Formula & Space group & System & Functional & Remark & Result \\
\hline
SiGe alloy (Ge content: 15%, B concentration: 10^18.4/cm³, growth: 900 °C in 10^−4 bar hydrogen, post-growth anneal: 900 °C) & - & - & HSE (25% exact exchange in Si, 33% in Ge) defect energies in mass action & - & log10 p (cm^-3) 18.40; supersaturation Δμ -0.157 eV \\
Pt$_{5}$Sn & P$\bar{6}$2m, #189 & (10$\bar{1}$0) face & r²SCAN & - & E$_{vac}$ − E$_{F}$ 5.06 eV \\
CdIn$_{2}$Te$_{2}$O$_{10}$ & P4$_{2}$/mnm, #136 & - & HSE06+D3 & - & formation energy per atom -1.27 eV atom⁻¹ \\
Si, doped with 10^19.5 cm⁻³ Ga, grown at 800 °C & - & - & our DFT code (r2SCAN) & an upper limit & common logarithm of the compensating charge per cubic centimetre 12 \\
HfO2: monoclinic HfO2 with 2 F and 1 Ti added, and 1 Hf and 1 O removed, structure faf289 & - & - & our DFT code (PBEsol) & - & energy relative to the starting structure -0.19 eV \\
TlSbF$_{6}$ & R$\bar{3}$, #148 & - & r2SCAN+rVV10 & - & electron density-of-states effective mass 2.14 m0; minimum directional electron effective mass 0.96 m0; maximum directional electron effective mass 1.27 m0; energy of the next band above the CBM at the same k-point, relative to the CBM 2.90 eV; DOS effective mass m$_{d}$* for holes 14.29 m0; lowest hole effective mass in any crystal direction 3.91 m0 \\
CuSe & P$\bar{3}$m1, #164 & (0001) face & r²SCAN & - & E$_{vac}$ − E$_{F}$ 5.54 eV \\
CsCaAs & P63/mmc & (0001) surface & r2SCAN+rVV10 & - & γ$_{surf}$ 0.27 J/m² \\
LiO & Fm$\bar{3}$m, #225 & (110) face & GGA-PBE & - & γ$_{surf}$ 0.39 J/m² \\
Ca$_{2}$OsH$_{6}$ & Fm$\bar{3}$m, #225 & - & HSE & - & calculated direct gap E$_{g}$^dir 4.00 eV \\
HfZr$_{2}$ & C2/m, #12 & (001) face & r²SCAN & - & γ$_{surf}$ 1.78 J/m² \\
ZrGeSb & P4/nmm & (001) surface & GGA-PBE & - & E$_{vac}$ − E$_{F}$ 4.72 eV \\
Pd$_{4}$PtSnP & P4/nmm, #129 & - & r²SCAN & - & formation energy per atom -0.47 eV atom⁻¹ \\
NaHf$_{2}$ZrN$_{4}$ & R3m, #160 & - & r2SCAN+rVV10 & - & total magnetic moment per atom 0.00 Bohr magnetons per atom \\
CoIrGa$_{2}$ & Fm$\bar{3}$m, #225 & - & r²SCAN & - & formation energy per atom -0.34 eV atom⁻¹ \\
La$_{3}$Si$_{2}$ & P4/mbm, #127 & - & GGA-PBE & - & total magnetic moment per atom 0.00 Bohr magnetons per atom \\
L12 Zr$_{3}$Al & - & - & r²SCAN & - & total magnetic moment per atom 0.00 Bohr magnetons per atom \\
Ba$_{2}$Ru & P$\bar{3}$m1, #164 & - & GGA-PBE & - & formation energy per atom 0.54 eV atom⁻¹ \\
SrLaSb & I4/mmm, #139 & (001) face & RPBE & - & adsorption energy of intact NH$_{3}$ (RPBE) -0.55 eV \\
Si: the Si(001) surface with 3 O and 1 H added, structure abe09b & - & - & r²SCAN & - & energy relative to the starting structure -0.35 eV \\
BaNb$_{2}$O$_{3}$(PO$_{4}$)$_{2}$ & R32, #155 & - & r²SCAN & - & surface energy weighted by Wulff facet area fractions 0.84 J/m²; area fraction of the dominant facet family in the Wulff shape 42 %; ECS flatness 1.64; degree of elongation of the equilibrium particle shape 1; sphericity Ψ of the equilibrium particle shape 0.89; E$_{form}$ (5 nm NP) -2.767 eV atom⁻¹ \\
TlSe-type InGaSe2 & I4/mcm & - & HSE & - & calculated direct gap E$_{g}$^dir 0.17 eV \\
CaRu2Be3 & P6/mmm & - & r²SCAN & - & density ρ 5.52 g cm⁻³; formation energy ΔE$_{cp}$ relative to the most competing phases 184 meV/atom; cohesive energy (E$_{coh}$) 4.51 eV atom⁻¹; DOS at the Fermi level 0.30 per eV per atom \\
antifluorite Li$_{2}$S & - & (111) face & r2SCAN+rVV10 & - & γ$_{surf}$ 0.48 J/m² \\
Li$_{2}$Ca$_{3}$S$_{4}$ & P6$_{3}$mc, #186 & - & HSE & - & calculated energy gap 3.79 eV \\
5% MoS$_{2}$-alloyed WS$_{2}$:Nb (N_Nb = 10^20.6 cm⁻³, T$_{growth}$ = 1100 °C, anion share = 0.87) & - & - & VASP (PBEsol with hybrid band edges) & - & log10 p (cm^-3) 20.60; supersaturation Δμ 0.0358 eV \\
Rb$_{2}$BaHgF$_{6}$ & P2$_{1}$/c, #14 & - & r²SCAN & - & calculated energy gap 3.84 eV \\
MoGe$_{2}$ & Pnma, #62 & (001) face & r²SCAN & - & E$_{vac}$ − E$_{F}$ 4.73 eV \\
Mg$_{2}$AlO$_{2}$(BO$_{3}$) & P2/m, #10 & - & r²SCAN & - & stabilisation energy of the self-trapped hole relative to the delocalised hole 0.77 eV; position of the hole polaron level relative to the valence band edge 2.10 eV \\
Li$_{2}$CaGeO$_{4}$ & I$\bar{4}$2m, #121 & - & r²SCAN & - & formation energy per atom -2.45 eV atom⁻¹ \\
RbKSiF$_{6}$ & F$\bar{4}$3m, #216 & site: Rb & r2SCAN+U ΔSCF estimate, scaled to measurement & - & estimated E$_{abs}$ (Eu²⁺, lowest 4f→5d) 3.90 eV \\
In$_{4}$P$_{3}$As on −1.5%-strained Ga$_{3}$InAs$_{3}$Sb (cation first) & - & - & VASP (PBE) & positive if it keeps its carrier in the second material & valence band offset 0.471 eV; CBO 0.298 eV \\